Compound & System & Functional & Remark & Result \\
\hline
amorphous SiO$_2$ with a surface Si-CH$_3$ density of 4.1 nm⁻² & etch step (*O)3Si(CH3) + HF(g) + NH3(g) → (*O)3SiF + CH4(g) + NH3(g) (HF replacing CH3, with NH3 as the proton's relay), at the Si that starts bonded to O at 1.62, O at 1.64, O at 1.67 and C at 1.85 Å, whose 1.85 Å bond breaks, 1.45 nm² cell & rev-vdW-DF2//r2SCAN+rVV10 & r2SCAN+rVV10 missed its lab check on barriers; a lower path may exist; may include the release of crowding strain; one patch of a glass that a learned potential made; one site of one small amorphous model & activation barrier (from the adsorbed state) 2.13 eV; transition-state energy (relative to the separated reactants) 1.05 eV; reverse barrier (from the adsorbed products) 3.03 eV \\
F-Si(100) surface (2×1, 1 F on each dimer atom) & etch step (*Si)2(*SiF)SnF + HF(g) → (*Si)(*SiF)SnF2 + *SiH (HF breaking the Sn-Si back bond; Sn in place of the reacting Si atom), 1.18 nm² cell & HSE06-D3(BJ)//r2SCAN+rVV10 with a ωB97M-V cluster correction & r2SCAN+rVV10 missed its lab check on barriers & activation barrier (from the adsorbed state) 1.90 eV; transition-state energy (relative to the separated reactants) 1.31 eV; reverse barrier 1.12 eV \\